Calculated properties

Formula  Space group  Functional  Result
AsSeI  No. 156  r2SCAN+D3(BJ)  theoretical band gap 1.40 eV
Li<sub>2</sub>GeSe<sub>3</sub>  No. 44  r2SCAN  lowest zone-center optical phonon frequency (negative if imaginary) 51.06 1/cm